## interstitial N<sub>2</sub> molecule in amorphous In-Ga-Zn oxide (In:Ga:Zn = 4:2:3), relative to N<sub>2</sub> in the gas phase, Fermi level at the CBM, averaged over positions next to voids
HISS results
remark: a learned potential made the glass; not checked against measurements; without dispersion
charged-state formation energy (q = 0): 1.60 eV

## interstitially incorporated N<sub>2</sub> molecule in amorphous gallium-zinc oxide (Ga:Zn molar ratio of 5:1), relative to N<sub>2</sub> gas with E<sub>F</sub> at the conduction band minimum, for a void-adjacent site whose q = 0 configuration is molecular N<sub>2</sub> with neither N metal-bound
DFT-HSE06 results
remark: a learned potential made the glass; not checked against measurements; without dispersion; one site in one model
charged-state formation energy (q = 0): 0.88 eV

## peroxy linkage formed by self-trapped holes (charge state +2) in an amorphous oxide of In and Ga in the atomic ratio 2:1, on atoms within a few Å of an O site at the VBM, initially bonded to Ga (1.82 Å), In (2.11 Å) and In (2.25 Å), E<sub>F</sub> at the CBM, relative to the pristine film
DD-PBE0 results
remark: a learned potential made the glass; not checked against measurements, and a related check on crystals missed; one site in one model
charged-state formation energy (q = +2): 3.57 eV

## Mo(C<sub>6</sub>H<sub>6</sub>) on O-precovered Mo(110) (10.7 O/nm²), in-plane cell area 1.12 nm²
rev-vdW-DF2 results
remark: this method missed its lab check on clean surfaces; the layer has a lower arrangement that the search missed
formation energy (reference species: Mo(s), CH<sub>4</sub>(g), H<sub>2</sub>(g)): 5.61 eV

## Ti(HF)NF3 adsorbed on N/Ti-terminated TiN(100)
r²SCAN+rVV10//rev-vdW-DF2 results
remark: the same calculation in rev-vdW-DF2 missed its lab check; some starts fell apart, so it may be short-lived
formation energy referenced to solid Ti and gas-phase HF, NH<sub>3</sub> and H<sub>2</sub>: -8.30 eV

## Ni(CH<sub>2</sub>CHCH)(ads) on (Al,Ni)-terminated NiAl(110) with Al(CH<sub>3</sub>)(ads) already present at 6.4 nm⁻², in-plane cell area 0.94 nm²
rev-vdW-DF2 results
remark: this method missed its lab check on clean surfaces; the layer rearranges into a higher form than its reference, and a lower one may exist; an adsorbed state may be short-lived
formation energy (reference species: Ni(s), CH<sub>4</sub>(g), H<sub>2</sub>(g)): 4.40 eV
change in adsorption energy relative to the clean surface (positive = weaker binding): 0.54 eV

## CH<sub>2</sub>C(CH<sub>2</sub>)C(CH)CH/RuSi(110) (CsCl-type, Ru/Si-terminated)
RPBE//rev-vdW-DF2 results
remark: the same calculation in rev-vdW-DF2 missed its lab check; the surface itself rearranges
ΔE<sub>f</sub> [CH<sub>4</sub>(g)/H<sub>2</sub>(g) reference]: 9.11 eV

## NH<sub>2</sub> adsorbate on IrSi(011) with Si termination, indexed with axes b < a < c
r²SCAN+rVV10//rev-vdW-DF2 results
remark: the same calculation in rev-vdW-DF2 missed its lab check
ΔE<sub>f</sub> [NH<sub>3</sub>(g)/H<sub>2</sub>(g) reference]: -1.07 eV

## surface-bound AlBr<sub>2</sub> on aluminum-terminated Al<sub>3</sub>Ti(110)
rev-vdW-DF2 results
remark: this method missed its lab check
formation energy (reference species: Al(s), HBr(g), H<sub>2</sub>(g)): -3.60 eV

## Zn(C2H5) adsorbed on Cu(111)
RPBE//rev-vdW-DF2 results
remark: the same calculation in rev-vdW-DF2 missed its lab check
formation energy (reference species: Zn(s), CH<sub>4</sub>(g), H<sub>2</sub>(g)): 1.37 eV

## two H atoms trapped in an O vacancy in low-density amorphous InGaZnO<sub>4</sub> (ρ = 5.53 g/cm³), mean over sites, E<sub>F</sub> = E<sub>CBM</sub>, vs. ½O<sub>2</sub> and ½H<sub>2</sub>
HSE06 (relaxed in HSE06) results
remark: a learned potential made the glass; not checked against measurements
charged-state formation energy (q = +2): 2.78 eV
charged-state formation energy (q = 0): 3.43 eV

## Al(N(CH3)3) adsorbed on Ru(0001)
r²SCAN+rVV10//rev-vdW-DF2 results
remark: the same calculation in rev-vdW-DF2 missed its lab check
formation energy referenced to solid Al and gas-phase CH<sub>4</sub>, NH<sub>3</sub> and H<sub>2</sub>: 0.30 eV